Task: estimate the DFT-PBEsol result for Bi$_2$Sr$_3$Ba$_3$SbCl$_3$ [Cm] (remark: doubtful).
Answer: electron band mass 0.40 m0

Q: What does DFT-r2SCAN give for GaAl$_2$In$_2$P$_3$S$_3$ [Pmm2] (remark: doubtful)?
A: The electron band mass is 0.27 m0.

Q: What does DFT-r2SCAN give for Ni$_2$La$_2$O$_5$ [P4$_2$/m]?
A: The electron band mass is 2.12 m0.

Q: What does DFT-r2SCAN give for a sheet of ScSe2 [P-1] (1 layer)?
A: The electron band mass is 0.91 m0.

Task: estimate the rVV10 result for a sheet of Y2CI2 [R-3m] (2 layers).
Answer: electron band mass 0.33 m0

Q: What does DFT-r2SCAN give for Pb$_6$MgS$_7$ [C2/m]?
A: The electron band mass is 0.23 m0.

Q: What does OFR2 give for Al$_2$B$_3$P$_4$As [R3m]?
A: The electron band mass is 0.41 m0.

Q: What does DFT-PBEsol give for ordered Mg$_{0.25}$Cd$_{0.75}$S$_{0.5}$Te$_{0.5}$ [Cm]?
A: The electron band mass is 0.11 m0.